Simulation summary

Compound & Space group & Case & Functional & Remark & E$_{surf}$ [J m-2] \\
\hline
BiHfSbZr (11$\bar{2}$0) & P$\bar{3}$m1 & film thickness 8.2 Å & HSE12s & doubtful: it includes the strain energy of another functional's geometry & 1.07 \\
As$_4$Ba$_2$In$_2$Sr (010) & C2/m & film thickness 4.3 Å & PET-OMAD-S (machine-learned potential) & - & 0.57 \\
AlMg$_2$Zn$_2$ (100) & P4/mbm & film thickness 6.6 Å & HSEsol & doubtful: it includes the strain energy of another functional's geometry & 1.06 \\
Al$_2$Au$_8$Mg (001) & C2/m & film thickness 12.4 Å & r2SCAN & doubtful: it includes the strain energy of another functional's geometry & 1.00 \\
Ga2STe2 & Imm2 & (100) surface, 10.3 Å film & PBEsol & - & 0.39 \\
Al$_2$Se$_3$ (110) & Imm2 & film thickness 18.1 Å & BLYP & doubtful: it includes the strain energy of another functional's geometry & 0.25 \\
Mg$_2$NSc$_6$ (111) & Fm$\bar{3}$m & film thickness 15.7 Å & HISS & doubtful: it includes the strain energy of another functional's geometry & 1.26 \\
AlGa$_2$InS$_6$ (001) & C2/c & film thickness 12.4 Å & LDA & doubtful: it includes the strain energy of another functional's geometry & 0.59 \\
TlHfS2F & P21/m & (010) surface, 5.5 Å film & r²SCAN+SOC & doubtful: it includes the strain energy of another functional's geometry & 0.60 \\
AsBaF (010) & C2/m & film thickness 6.7 Å & HSE06 & doubtful: it includes the strain energy of another functional's geometry & 0.23 \\
AlLaPtSi$_2$ (100) & I4mm & film thickness 6.5 Å & PET-OMAD-S (machine-learned potential) & - & 1.04 \\
TiTa2Se4 & C2/m & (010) surface, 8.5 Å film & BEEF-vdW & doubtful: it includes the strain energy of another functional's geometry & 1.01 \\